Calculated properties

crystal  space group  system  theory  remark  E_form [eV]
Ca₃InN₃  Cmcm, no. 63  Nᵢ (q = 0) center, 28-atom supercell, elemental reference states  LAK  doubtful: it includes the strain energy of another functional's geometry  1.07
Hf5TiCN5  Pm  neutral C-on-N antisite (site 4 of 5), 24-atom cell, from the pure elements  r2SCAN+SOC  doubtful: it includes the strain energy of another functional's geometry  1.17
Sn4PtS10  P-3m1  neutral Pt-on-Sn antisite (site 2 of 2), 45-atom cell, from the pure elements  LDA  doubtful: it includes the strain energy of another functional's geometry  -0.25
La₃ScO  Pm3̄m, no. 221  Hᵢ (q = 0) center, 35-atom supercell, elemental reference states  r2SCAN+SOC  doubtful: it includes the strain energy of another functional's geometry  -0.74
MgLaSb₂  P4/nmm, no. 129  Vac_{Sb} (q = 0) center (4-fold site), 32-atom supercell, elemental reference states  r2SCAN+SOC  doubtful: it includes the strain energy of another functional's geometry  2.90
BaAu₂SnSb  I4̄m2, no. 119  Vac_{Sb} (q = 0) center, 25-atom supercell, elemental reference states  r2SCAN  -  0.85
Rh₇Ga  Fm3̄m, no. 225  Vac_{Rh} (q = 0) center (next to 12 Rh), 32-atom cell, Ga-rich growth conditions  SevenNet-0 (machine-learned potential)  -  1.03
MgCd₅S₆  R3, no. 146  Fᵢ (q = 0) center, 24-atom supercell, elemental reference states  PBEsol  -  -1.59